PET-OMat-S+D3(BJ) (machine-learned potential) predicts that WMoS$_{2}$Se$_{2}$ (space group P3m1) (-3.6% biaxial (0001) strain at constant perpendicular cell length) has a strain energy E$_{s}$ of 40.67 meV atom⁻¹ and a mean in-plane stress (negative in compression) of -10.56 GPa.